{"formula": "KAgMo3O10", "sg": "Pnma, #62", "xc": "r2SCAN+U", "volume [Å³ per atom]": 14}
{"formula": "CuCrO4", "sg": "P-1", "xc": "r2SCAN+U+rVV10", "density [g/cc]": 4.04, "formation energy with respect to competing phases [meV/atom]": 19}